When BeZnGe2As4 [I-42m] is calculated with r²SCAN+rVV10, the elongation of the crystal's equilibrium form is 1.02, the flatness of the Wulff polyhedron is 1, the proportion of the equilibrium particle surface occupied by the dominant facet type is 48 %, the weighted surface energy of the Wulff shape is 0.97 J/m2, the formation energy E$_{f}$ of 5 nm NPs is -0.056 eV atom⁻¹ and the sphericity of the Wulff shape is 0.95.